DFT results

Task: estimate the optB88-vdW//rev-vdW-DF2 result for SiHN(CH₃)₂* → SiN(CH₃)₂* + H* on the Si-terminated C54-TiSi₂(111) surface (remark: not checked against measurements).
Answer: energy change of the surface reaction, each species adsorbed on its own 0.19 eV

Task: estimate the r²SCAN+rVV10 result for the reaction Ru(PhEt)(Et-chd) → Ru(PhEt)* + Et-chd (Ru(PhEt)(Et-chd) = (1-ethyl-1,4-cyclohexadiene)(ethylbenzene)ruthenium) on hydroxylated monoclinic ZrO₂(1̄11) with 4.5 bridging OH nm⁻² (supercell area of 1.33 nm²) (remark: not checked against measurements; a structure isn't fully relaxed).
Answer: adsorbed-product state energy with respect to the isolated reactants -0.33 eV, net reaction energy with reactants and products at infinite separation 0.25 eV, E(separated products) − E(separated reactants), with the surface annealed 0.10 eV and reaction energy for desorption of the gaseous product 0.58 eV